1. Sc in place of one Si atom 5.4 Å below the Si-terminated C49-TiSi2(021) surface, axes a < c < b: rev-vdW-DF2 (remark: the real surface would probably be partly covered by its own adatoms) Sc z-coordinate relative to the top atoms of the clean slab (positive towards vacuum) -5.68 Å, off-site relaxation distance of scandium 0.66 Å, nearest-neighbor Sc–Si distance 2.69 Å, nearest-neighbor Sc–Ti distance 2.70 Å, Sc Bader charge 1.07 e, Δr_max (host atoms) 0.27 Å
2. Sc_W defect 2.2 Å below the W(110) surface: rev-vdW-DF2 Sc z-coordinate relative to the top atoms of the clean slab (positive towards vacuum) -2.17 Å, off-site relaxation distance of scandium 0.00 Å, nearest-neighbor Sc–W distance 2.77 Å, Sc Bader charge 1.21 e, Δr_max (host atoms) 0.09 Å
3. substitutional Sc at the Ta site 4.2 Å below the Si-terminated TaSi2(10-12) surface: rev-vdW-DF2 Sc z-coordinate relative to the top atoms of the clean slab (positive towards vacuum) -4.14 Å, off-site relaxation distance of scandium 0.02 Å, nearest-neighbor Sc–Si distance 2.62 Å, nearest-neighbor Sc–Ta distance 3.19 Å, Sc Bader charge 1.25 e, Δr_max (host atoms) 0.05 Å
4. single Sc-for-Ti substitution 1.3 Å under the Al-terminated (110) face of γ-phase TiAl, indexed on the four-atom unit cell: rev-vdW-DF2 Sc z-coordinate relative to the top atoms of the clean slab (positive towards vacuum) -1.14 Å, off-site relaxation distance of scandium 0.17 Å, nearest-neighbor Sc–Ti distance 2.85 Å, nearest-neighbor Sc–Al distance 2.86 Å, Sc Bader charge 1.07 e, Δr_max (host atoms) 0.15 Å
5. substitutional Sc atom in the top layer of Pd(111): rev-vdW-DF2 Sc z-coordinate relative to the top atoms of the clean slab (positive towards vacuum) 0.01 Å, off-site relaxation distance of scandium 0.01 Å, nearest-neighbor Sc–Pd distance 2.74 Å, Sc Bader charge 1.52 e, Δr_max (host atoms) 0.04 Å
6. Sc in place of one Si atom 0.5 Å below the Si-terminated tetragonal WSi2(112) surface, Sc relaxes off the site: rev-vdW-DF2 Sc z-coordinate relative to the top atoms of the clean slab (positive towards vacuum) 0.53 Å, off-site relaxation distance of scandium 1.63 Å, nearest-neighbor Sc–Si distance 2.58 Å, nearest-neighbor Sc–W distance 2.90 Å, Sc Bader charge 1.33 e, Δr_max (host atoms) 0.95 Å
7. Sc_Ta defect at a depth of 3.7 Å in N-terminated ε-TaN(10-11): rev-vdW-DF2 Sc z-coordinate relative to the top atoms of the clean slab (positive towards vacuum) -3.69 Å, off-site relaxation distance of scandium 0.00 Å, nearest-neighbor Sc–N distance 2.18 Å, nearest-neighbor Sc–Ta distance 2.92 Å, Sc Bader charge 1.63 e, Δr_max (host atoms) 0.08 Å